First-principles data

crystal & space group & case & method & result \\
\hline
W3CrSi2C6 & P3m1, trigonal & - & PBEsol+SOC & calculated band gap 0.00 eV \\
NaLi2F3 & Immm, orthorhombic & - & r²SCAN+SOC & mean electron effective mass 0.68 m_e \\
CoPt3Al4 & R3, rhombohedral & at 4.5 GPa & PET-OMat-S (machine-learned potential) & volume 13.9 Å³/atom \\
InAl3Sb4 & I-42m & - & MS2 & calculated band gap 1.30 eV \\
Au2MgZn & P4/mmm & - & SOGGA & density of states within about 0.2 eV of the Fermi level 0.234 states/eV per atom; shear modulus (Hill average) 30.63 GPa; Young's modulus (Hill average) 84.54 GPa; elastic constant C11 133.6 GPa; elastic constant C12 112.2 GPa; elastic constant C13 112.4 GPa \\
Pb2Zn4S5Se & R3m, rhombohedral & on the lattice of Hg2Zn4S5Se & HSE06 & mean distance to the nearest neighbour 2.367 Å; mean distance from the Pb site to its 4 nearest neighbours 2.727 Å \\
VO2 & P63mc, hexagonal & - & LDA & net magnetic moment 0.33 μB/atom \\
CaAlGa3O7 & P1, triclinic & +1% uniaxial strain along [010] & PBEsol & lowest optical phonon at the zone centre (negative if imaginary) 80.71 cm⁻¹ \\
NiAu4Ag & P4/mmm & - & HSE06 & lowest optical phonon at the zone centre (negative if imaginary) 51.93 cm⁻¹ \\
RbKNaSb & F-43m, cubic & - & PBE0 & calculated band gap 1.90 eV \\
SiS2 & Pna21 & +1.5% biaxial strain in the (001) plane, other dimensions held & r2SCAN & energy relative to the unstrained cell 2.232 meV/atom; mean in-plane stress, positive in tension 1.025 GPa \\
PN & P1, triclinic & - & LDA & calculated band gap 1.73 eV \\